According to DLPNO-CCSD(T)/CBS//B3LYP-D4 plus ωB97M-V/SMD solvation, Ge-H bond oxidation by aqueous HO₂⁻ (SiGe cluster model GeH₂(SiH₃)-H) (3 further explicit waters, etchant at 1 mol/L, one-step oxidation) (remark: this method missed its lab check; B3LYP-D4 and ωB97M-V disagree, so the saddle may be misplaced; ωB97M-V's barriers for Ge and SiGe are far above those from measured etch rates) has a Gibbs energy barrier at 25 °C (largest rise from the reactants or any minimum reached first) of 112.5 kJ/mol and a log10 of the Eyring rate per bond in s⁻¹ (25 °C, 1 mol/L of etchant) of -6.9.
According to r²SCAN-D4/SMD//B3LYP-D4, the aqueous cleavage of the Si-Si bond of Si(AsH2)(SiH3)(OH)-SiH3 (a cluster model of silicon with arsenic) by HF (3 further explicit waters, etchant at 1 mol/L, an alternative to the lowest path found, associative path) (remark: this method missed its lab check) has a Gibbs energy barrier at 25 °C (largest rise from the reactants or any minimum reached first) of 96.6 kJ/mol.
According to r²SCAN-D4/SMD//B3LYP-D4, hydrolytic Si–Si scission of SiH₂(OH)-Si(SiH₃)₂GeH₃, a cluster model for SiGe, in water (3 further explicit waters, in pure water, direct path with no adduct) (remark: this method missed its lab check) has a Gibbs energy barrier at 25 °C (largest rise from the reactants or any minimum reached first) of 67.8 kJ/mol and a log10 of the Eyring rate per bond in s⁻¹ (25 °C, in pure water) of 0.9.
According to ωB97M-V/C-PCM//B3LYP-D4, the aqueous cleavage of the Si-O bond of Si(OSi(OH)3)F2-OSi(OH)3 (a cluster model of SiO2) by H3PO4 (3 further explicit waters, etchant at 1 mol/L, associative path) (remark: this method missed its lab check) has a Gibbs energy barrier at 25 °C (largest rise from the reactants or any minimum reached first) of 49.7 kJ/mol and a log10 of the Eyring rate per bond in s⁻¹ (25 °C, 1 mol/L of etchant) of 4.1.
According to PBE0-D3(BJ)/SMD//B3LYP-D4, HF attack on a Zr(OH)₂F-OZr(OH)₃ cluster representing ZrO₂ with Zr–O bond rupture in aqueous medium (3 further explicit waters, etchant at 1 mol/L, an alternative to the lowest path found, a path on which the metal first binds the new group) (remark: this method missed its lab check; the metal has fewer neighbors than in many solids, so may react far more easily than its film; the metal may hold too few waters; ωB97M-V's barriers on metals are below measured ones; forms with a further bridge, which can be much lower, were left out) has a Gibbs energy barrier at 25 °C (largest rise from the reactants or any minimum reached first) of 45.7 kJ/mol.
According to r²SCAN-D4/SMD//B3LYP-D4, aqueous-phase acidic hydrolysis of the silicon–nitrogen bond by H₃O⁺ in silicon nitride modeled as the Si(NH₂)₃-NHSiH₃ cluster (3 further explicit waters, etchant at 1 mol/L, a second alternative to the lowest path found, associative path) (remark: this method missed its lab check; ωB97M-V's Si-N barriers are far below those from measured etch rates) has a Gibbs energy barrier at 25 °C (largest rise from the reactants or any minimum reached first) of 63.4 kJ/mol.
According to r²SCAN-D4/SMD//B3LYP-D4, the aqueous cleavage of the Ge-Ge bond of GeH2(GeH3)-GeH3 (a cluster model of germanium) by HF with HCl (3 further explicit waters, etchant at 1 mol/L, its parts already together, direct path with no adduct) (remark: this method missed its lab check; ωB97M-V's barriers for Ge and SiGe are far above those from measured etch rates) has a Gibbs energy barrier at 25 °C (largest rise from the reactants or any minimum reached first) of 153.8 kJ/mol and a log10 of the Eyring rate per bond in s⁻¹ (25 °C, 1 mol/L of preassociated etchant) of -14.1.
At the r²SCAN-D4/SMD//B3LYP-D4 level, the aqueous Ge(OH)₂F-OSiH₃ + HF reaction (Ge–O cleavage, SiGe oxide cluster model) (3 further explicit waters, etchant at 1 mol/L, associative path) (remark: this method missed its lab check) shows a Gibbs energy barrier at 25 °C (largest rise from the reactants or any minimum reached first) of 35.3 kJ/mol and a log10 of the Eyring rate per bond in s⁻¹ (25 °C, 1 mol/L of etchant) of 6.6.
According to LC-ωPBE-D3(BJ)/SMD//B3LYP-D4, the aqueous cleavage of the In-O bond of In(OH)2(H2O)-OIn(OH)2(H2O) (a cluster model of In2O3) by HCl (3 further explicit waters, etchant at 1 mol/L, its parts already together, an alternative to the lowest path found, a path on which the metal first binds the new group) (remark: this method missed its lab check; the metal has fewer neighbors than in many solids, so may react far more easily than its film; the metal may hold too few waters; ωB97M-V's barriers on metals are below measured ones; forms with a further bridge, which can be much lower, were left out) has a Gibbs energy barrier at 25 °C (largest rise from the reactants or any minimum reached first) of 37.7 kJ/mol.
At the ωB97M-V/C-PCM//B3LYP-D4 level, aqueous-phase scission of the gallium–oxygen bond in GaF₂(H₂O)-OGa(OH)₂(H₂O) (a molecular model for Ga₂O₃) by the HF₂⁻ ion (3 further explicit waters, etchant at 1 mol/L, a path on which the metal first binds the new group) (remark: this method missed its lab check; the metal has fewer neighbors than in many solids, so may react far more easily than its film; the metal may hold too few waters; ωB97M-V's barriers on metals are below measured ones; forms with a further bridge, which can be much lower, were left out) shows a Gibbs energy barrier at 25 °C (largest rise from the reactants or any minimum reached first) of 32.4 kJ/mol and a log10 of the Eyring rate per bond in s⁻¹ (25 °C, 1 mol/L of etchant) of 7.1.
According to ωB97M-V/SMD//B3LYP-D4, the aqueous cleavage of the Ga-N bond of [Ga(OH)3-NH2]⁻ (a cluster model of GaN in an alkali) by HF2⁻ (3 further explicit waters, etchant at 1 mol/L, a path on which the metal first binds the new group) (remark: this method missed its lab check; continuum solvation is poor at so high a charge; the metal has fewer neighbors than in many solids, so may react far more easily than its film; the metal may hold too few waters; ωB97M-V's barriers on metals are below measured ones) has a Gibbs energy barrier at 25 °C (largest rise from the reactants or any minimum reached first) of 15.9 kJ/mol and a log10 of the Eyring rate per bond in s⁻¹ (25 °C, 1 mol/L of etchant) of 10.0.
According to LC-ωPBE-D3(BJ)/SMD//B3LYP-D4, Si–N acid hydrolysis with H₃O⁺(aq) at Si(NH₂)₂-NH in cyclo-Si(NH₂)₂NH(SiH₂NH) (Si3N4 cluster model) (3 further explicit waters, etchant at 1 mol/L, an alternative to the lowest path found, associative path) (remark: this method missed its lab check; ωB97M-V's Si-N barriers are far below those from measured etch rates) has a Gibbs energy barrier at 25 °C (largest rise from the reactants or any minimum reached first) of 17.2 kJ/mol.
According to PBE0-D3(BJ)/SMD//B3LYP-D4, the aqueous oxidation of the Si-Si bond of SiH2(OH)-Si(SiH3)2GeH3 (a cluster model of SiGe) by peracetic acid (3 further explicit waters, etchant at 1 mol/L, an alternative to the lowest path found, one-step oxidation) (remark: this method missed its lab check) has a Gibbs energy barrier at 25 °C (largest rise from the reactants or any minimum reached first) of 81.8 kJ/mol.
At the ωB97M-V/C-PCM//B3LYP-D4 level, Si–O bond cleavage in Si(OSiH₃)(OH)₂-OSiH₃ (SiO₂ cluster model) by two HF molecules in aqueous solution (3 further explicit waters, etchant at 1 mol/L, its parts already together, an alternative to the lowest path found, associative path) (remark: this method missed its lab check) shows a Gibbs energy barrier at 25 °C (largest rise from the reactants or any minimum reached first) of 67.8 kJ/mol.
According to r²SCAN-D4/SMD//B3LYP-D4, the aqueous cleavage of the Si-O bond of Si(CH3)3-OSi(OH)3 (a cluster model of a silylated oxide or low-k film) by water (helped by NH4⁺) (3 further explicit waters, etchant at 1 mol/L, direct path with no adduct) (remark: this method missed its lab check) has a Gibbs energy barrier at 25 °C (largest rise from the reactants or any minimum reached first) of 124.2 kJ/mol and a log10 of the Eyring rate per bond in s⁻¹ (25 °C, 1 mol/L of etchant) of -9.0.
At the ωB97M-V/SMD//B3LYP-D4 level, Si-Cl cleavage by H2O(l) in SiCl₂(OH)-Cl (3 further explicit waters, in pure water, associative path) (remark: this method missed its lab check) shows a Gibbs energy barrier at 25 °C (largest rise from the reactants or any minimum reached first) of 33.8 kJ/mol and a log10 of the Eyring rate per bond in s⁻¹ (25 °C, in pure water) of 6.9.
According to ωB97M-V/C-PCM//B3LYP-D4, the NbO(OH)₂-NHNbO(OH)₂ + HF₂⁻ reaction in water (Nb–N cleavage, cluster model of an oxidized Nb nitride surface) (3 further explicit waters, etchant at 1 mol/L, a path on which the metal first binds the new group) (remark: this method missed its lab check; the metal has fewer neighbors than in many solids, so may react far more easily than its film; the metal may hold too few waters; ωB97M-V's barriers on metals are below measured ones; forms with a further bridge, which can be much lower, were left out) has a Gibbs energy barrier at 25 °C (largest rise from the reactants or any minimum reached first) of 49.9 kJ/mol and a log10 of the Eyring rate per bond in s⁻¹ (25 °C, 1 mol/L of etchant) of 4.0.
According to r²SCAN-D4/SMD//B3LYP-D4, the aqueous oxidation of the Ge-H bond of Ge(SiH3)2(OH)-H (a cluster model of SiGe) by HO2⁻ (3 further explicit waters, etchant at 1 mol/L, an alternative to the lowest path found, one-step oxidation) (remark: this method missed its lab check; ωB97M-V's barriers for Ge and SiGe are far above those from measured etch rates) has a Gibbs energy barrier at 25 °C (largest rise from the reactants or any minimum reached first) of 62.5 kJ/mol.
At the r²SCAN-D4/SMD//B3LYP-D4 level, the aqueous cleavage of the Si-O bond of Si(OSi(OH)3)2(OH)-OSi(OH)3 (a cluster model of SiO2) by HF2⁻ (3 further explicit waters, etchant at 1 mol/L, an alternative to the lowest path found, associative path) (remark: this method missed its lab check) shows a Gibbs energy barrier at 25 °C (largest rise from the reactants or any minimum reached first) of 53.7 kJ/mol.
At the ωB97M-V/SMD//B3LYP-D4 level, the oxidation of the germanium model compound Ge(GeH₃)₂(OH)–GeH₃ at its Ge–Ge bond by the HO₂⁻ anion in water (3 further explicit waters, etchant at 1 mol/L, one-step oxidation) (remark: this method missed its lab check; ωB97M-V's barriers for Ge and SiGe are far above those from measured etch rates) shows a Gibbs energy barrier at 25 °C (largest rise from the reactants or any minimum reached first) of 80.2 kJ/mol, a log10 of the Eyring rate per bond in s⁻¹ (25 °C, 1 mol/L of etchant) of -1.3 and a log10 of the second-order Eyring rate constant per bond in L mol⁻¹ s⁻¹ (25 °C, dilute limit) of -1.3.
According to PBE0-D3(BJ)/SMD//B3LYP-D4, the cleavage of the Si–N bond in the silicon nitride model cluster Si(NH₂)₃-NH₂ by aqueous HF₂⁻ in the presence of NH₄⁺ (3 further explicit waters, etchant at 1 mol/L, its parts already together, an alternative to the lowest path found, associative path) (remark: this method missed its lab check; ωB97M-V's Si-N barriers are far below those from measured etch rates) has a Gibbs energy barrier at 25 °C (largest rise from the reactants or any minimum reached first) of 30.6 kJ/mol.
According to LC-ωPBE-D3(BJ)/SMD//B3LYP-D4, the aqueous cleavage of the Si-N bond of Si(NH2)3-N(SiH3)2 (a cluster model of silicon nitride) by water (helped by H3PO4) (3 further explicit waters, etchant at 1 mol/L, an alternative to the lowest path found, associative path) (remark: this method missed its lab check; ωB97M-V's Si-N barriers are far below those from measured etch rates) has a Gibbs energy barrier at 25 °C (largest rise from the reactants or any minimum reached first) of 99.4 kJ/mol.
According to DLPNO-CCSD(T)/CBS//B3LYP-D4 plus ωB97M-V/SMD solvation, HF attack on a GeH₃-SnH₃ cluster representing GeSn with Ge–Sn bond rupture in aqueous medium (3 further explicit waters, etchant at 1 mol/L, an alternative to the lowest path found, direct path with no adduct) (remark: this method missed its lab check; rough, as a constrained structure stands in for a saddle) has a Gibbs energy barrier at 25 °C (largest rise from the reactants or any minimum reached first) of 160.4 kJ/mol.
At the ωB97M-V/C-PCM//B3LYP-D4 level, the aqueous cleavage of the Ge-H bond of Ge(SiH3)2(OH)-H (a cluster model of SiGe) by OH⁻ (3 further explicit waters, etchant at 1 mol/L, an alternative to the lowest path found, associative path) (remark: this method missed its lab check; ωB97M-V's barriers for Ge and SiGe are far above those from measured etch rates) shows a Gibbs energy barrier at 25 °C (largest rise from the reactants or any minimum reached first) of 98.3 kJ/mol.